Sn4NiLa2(110) surface (No. 38), 6.4 Å film / HSE06 / theoretical band gap: 0.00 eV
BiPd9Nb2 (No. 123), Sc_Nb defect, 1 in 4 / r2SCAN+SOC / density of states within about 0.4 eV of the Fermi energy: 0.493 states/eV per atom
B4P2AsSb (No. 160) / r2SCAN / a: 3.384 Å / unit-cell edge length c: 33.24 Å / crystal density: 4.562 g cm⁻³ / avg. NN distance rNN: 2.015 Å / smallest interatomic separation: 1.923 Å
InVO4, (001) film, about 7 Å thick, with S for the outermost O / PBEsol / avg. NN distance rNN: 1.966 Å / z_max − z_min of the atomic positions: 8.072 Å / nearest-neighbour separation between a substitutional atom and the host film: 2.316 Å
Mo3S3Br (R-3), neutral Mo vacancy, 28-atom cell / r2SCAN+D3(BJ) / density of states within about 0.4 eV of the Fermi energy: 0.416 states/eV per atom
KZnSb (P-6m2), (11-20) surface, 6.7 Å film / HSEsol / E_vac − E_CBM: 2.86 eV
Pt3MnSr2Si4 (No. 115) / PBEsol / enthalpy of formation: -0.81 eV/atom
Ir2Nb2Ca (No. 139), Ta_Nb defect, 1 in 10 / PBEsol / density of states within about 0.4 eV of the Fermi energy: 0.524 states/eV per atom
AlGaAu2Ca(100) surface (No. 129), 8.6 Å film / r2SCAN / avg. NN distance rNN: 2.674 Å / z_max − z_min of the slab's atomic positions: 7.442 Å / smallest interatomic separation: 2.526 Å
Pb3O4 (No. 55), Co_Pb defect (site 1 of 2), 1 in 12 / r2SCAN / total spin moment ms of the cell: 1 μB / largest on-site spin moment: 0.882 μB
CaSnSeS (I-4m2) / WC / enthalpy of formation: -1.29 eV/atom
Cr3Si-type PtTi3, Zn_Pt defect, 1 in 8 / HSE06 / substitution energy: 2.30 eV